Computed values

* Zr atom migration along the coincidence-matched Rh(111)/TiN(111) heterointerface with Ti-terminated TiN, 16:13 coincidence cell, rotation angle 13.9°, TiN strained by -0.4% and -0.4%: DFT (PBEsol) (remark: the same calculation in r2SCAN missed its lab check; an idealized interface; metastable, as the host can rebuild around the defect) energy of the Zr–vacancy pair on the Rh lattice sites above the Zr ground-state configuration there 1.31 eV